Simulation summary

Si substituting for Cu at the non-ground-state (metastable) Σ5 (310)[001] symmetric tilt boundary in θ-CuAl2, one solute atom per 0.91 nm²; RPBE (remark: not checked against measurements); E_seg at the most stable segregation site, relative to a substitutional site in bulk CuAl2 (negative if bound): -0.10 eV